Computed values

Formula  Space group  System  Method  Remark  Result
AuAgS2  #12  (010)-oriented surface, 3.6 Å film  LDA  doubtful: it includes the strain energy of another functional's geometry  surface energy γ 0.74 J/m²
Sn5Au3Ni3La3Sb  #1  close pair  r²SCAN  doubtful: the reference from which the result counts may be unsound  pair interaction energy E_int (negative values indicate attraction) 0.025 eV
Al6Ni3Co2Rh  #123  neutral Co vacancy, 48-atom cell, from the pure elements  PBEsol  -  ΔE_f 1.18 eV
Al2InScN4  #166  -  WC  doubtful: it includes the strain energy of another functional's geometry  formation energy from the elements -1.26 eV atom⁻¹
SnIn2Au6  #12  -  PET-OMat-S (machine-learned potential)  without LO-TO splitting  highest-frequency Γ mode without LO–TO splitting 135 1/cm
Heusler AlCo2Zr  -  Ga at the Al position, 1 in 8  r²SCAN  -  ΔE_sub 0.35 eV
NiRh3Pd  #8  -  SevenNet-l3i5 (machine-learned potential)  -  bulk modulus K 239 GPa
Fe4ScAs2  #136  (100)-oriented surface, 10.4 Å film  r²SCAN  doubtful  workfunction 4.53 eV